Calculated properties

| Formula | System | Theory | Remark | Result |
|---|---|---|---|---|
| low-cristobalite SiO2(101) with 4.9 F per nm² | etch step (*O)SiF3 + F2(g) → *OF + SiF4(g) (F2 breaking the last Si-O back bond; once the site has reacted with 2 HF), 1.63 nm² slab cell | ωB97M-V//r²SCAN+rVV10 | not checked against measurements | E_ads before reaction (negative = bound) -0.12 eV; reaction energy at infinite separation of both reactants and products -0.99 eV |
| H/Si(111) at a coverage of one H on every top-layer Si atom | etch step (*Si)3Si• + COF2(g) → (*Si)3SiF + COF(g) (the dangling bond taking F from COF2), A_cell = 1.15 nm² | HSE06-D3(BJ)//r²SCAN+rVV10 | not checked against measurements | adsorption energy E_ads before reaction (negative = exothermic) -0.19 eV; energy of reaction for infinitely separated reactants and products -0.34 eV; final-state energy relative to the separated reactants (products still adsorbed) -0.51 eV; E_des of the gaseous product 0.17 eV |